DFT results

formula; symmetry; system; theory; result
triclinic As3B4GaPSb; P1; -0.8% strain applied along the [100] axis; DFT (r2SCAN); "maximum first-shell B–neighbour separation r_max 2.284 Å; ⟨ε_⊥⟩ 0.184 %"
orthorhombic B4NP3; Imm2; biaxially strained by +1% in the (010) plane; r2SCAN+rVV10; "maximum first-shell B–neighbour separation r_max 1.837 Å; perpendicular strain ε_⊥ along the (010) normal 0.125 %"